Simulation summary

strained cells' stresses (r2SCAN) run on BaLa2O4 (Fd-3m) finished: longitudinal modulus used as AMSET input = 130 GPa
strained cells' stresses (r2SCAN+rVV10) run on 2H-SnS2 finished: longitudinal modulus used as AMSET input = 66 GPa
strained cells' stresses (r2SCAN+rVV10) run on MgGa2SnN4 (I-42m, no. 121) finished: longitudinal modulus used as AMSET input = 277 GPa
strained cells' stresses (r2SCAN+rVV10) run on ScSbS3 (P21/m, no. 11) finished: longitudinal modulus used as AMSET input = 62 GPa
strained cells' stresses (r2SCAN+rVV10) run on InSe2 (C2/m, no. 12) finished: longitudinal modulus used as AMSET input = 54 GPa
strained cells' stresses (r2SCAN) run on Sr3Co(CN)3 (P63/m, no. 176) finished: longitudinal modulus used as AMSET input = 104 GPa
strained cells' stresses (r2SCAN) run on BeGeP2 (I-42d) finished: longitudinal modulus used as AMSET input = 186 GPa
strained cells' stresses (r2SCAN) run on orthorhombic perovskite BiInO3 (Pna21, no. 33) finished: longitudinal modulus used as AMSET input = 170 GPa
strained cells' stresses (r2SCAN+rVV10) run on BiRhTe (P213, no. 198), temperature: 600, carriers: electrons, doping: 19 finished: longitudinal modulus used as AMSET input = 190 GPa
strained cells' stresses (r2SCAN+rVV10) run on ordered MgTe0.25Se0.75 (Pmn21, no. 31), temperature: 900, bands: hse06, carriers: electrons, doping: 19 finished: longitudinal modulus used as AMSET input = 68 GPa
strained cells' stresses (r2SCAN+rVV10) run on La2GaN3 (C2/c, no. 15) finished: longitudinal modulus used as AMSET input = 227 GPa
strained cells' stresses (r2SCAN) run on Cu2ZnSiSe2S2 (P1, no. 1), temperature: 300, bands: hse06, carriers: holes, doping: 19 finished: longitudinal modulus used as AMSET input = 125 GPa
strained cells' stresses (r2SCAN+rVV10) run on K2ThS3 (C2/m) finished: longitudinal modulus used as AMSET input = 67 GPa
strained cells' stresses (r2SCAN) run on Ag2BeGeO4 (Pc), temperature: 300, bands: hse06, carriers: holes, doping: 19 finished: longitudinal modulus used as AMSET input = 160 GPa
strained cells' stresses (r2SCAN) run on SrLa2O4 (Fd-3m, no. 227) finished: longitudinal modulus used as AMSET input = 138 GPa
strained cells' stresses (r2SCAN) run on HgGeN2 (Pna21, no. 33) finished: longitudinal modulus used as AMSET input = 249 GPa
strained cells' stresses (r2SCAN+rVV10) run on SrGa4Se7 (Pmn21, no. 31) finished: longitudinal modulus used as AMSET input = 40 GPa
strained cells' stresses (r2SCAN+rVV10) run on spinel HgIn2S4 finished: longitudinal modulus used as AMSET input = 105 GPa
DFT-r2SCAN run on ilmenite-type LiNbO3, temperature: 300, carriers: holes, doping: 19 finished: longitudinal modulus used as AMSET input = 145 GPa
strained cells' stresses (r2SCAN) run on KAlH2 (Cmcm) finished: longitudinal modulus used as AMSET input = 36 GPa
strained cells' stresses (r2SCAN+rVV10) run on Cd2Zn2TeS3 (C2, no. 5) finished: longitudinal modulus used as AMSET input = 94 GPa
strained cells' stresses (r2SCAN) run on Zn3Se2S (Cc, no. 9) finished: longitudinal modulus used as AMSET input = 112 GPa
strained cells' stresses (r2SCAN+rVV10) run on CsLuZnTe3 (Cmcm, no. 63) finished: longitudinal modulus used as AMSET input = 45 GPa
strained cells' stresses (r2SCAN) run on Zn3In2Se6 (R3) finished: longitudinal modulus used as AMSET input = 73 GPa
DFT-r2SCAN run on Ag3TaS4 (P-43m, no. 215), temperature: 600, carriers: electrons, doping: 19 finished: longitudinal modulus used as AMSET input = 38 GPa
strained cells' stresses (r2SCAN+rVV10) run on ordered SnTe0.25S0.75 (Pm, no. 6) finished: longitudinal modulus used as AMSET input = 58 GPa
strained cells' stresses (r2SCAN+rVV10) run on Hg2GeSe4 (I-4, no. 82) finished: longitudinal modulus used as AMSET input = 61 GPa
strained cells' stresses (r2SCAN+rVV10) run on Rb2SiAs2 (Ibam, no. 72) finished: longitudinal modulus used as AMSET input = 36 GPa
strained cells' stresses (r2SCAN) run on ordered CdTe0.5Se0.5 (R3m, no. 160) finished: longitudinal modulus used as AMSET input = 64 GPa
strained cells' stresses (r2SCAN+rVV10) run on SrZnO2 (Pnma, no. 62), temperature: 300, carriers: electrons, doping: 19 finished: longitudinal modulus used as AMSET input = 180 GPa
strained cells' stresses (r2SCAN+rVV10) run on CdZn4Se5 (I-4m2) finished: longitudinal modulus used as AMSET input = 99 GPa
strained cells' stresses (r2SCAN) run on AgInSnS4 (Imma, no. 74) finished: longitudinal modulus used as AMSET input = 102 GPa